Simulation summary

formula & space group & case & method & remark & relaxed W$_{sep}$ (total for the two surfaces) [J m-2] \\
\hline
copper & Fm$\bar{3}$m, No. 225 & cleavage along a (111) plane doped with Cr at Cu sites, 4.52 Cr per nm² or 1 per 4 primitive cells of the plane, neutral cell, cut between atomic planes 2.06 Å apart & RPBE on rescaled r²SCAN geometries & not checked against measurements & 2.30 \\